Computed values

## Co5MoTi4 in P4/mmm, #123
r²SCAN results
net magnetic moment μ: 0.6 μ_B/atom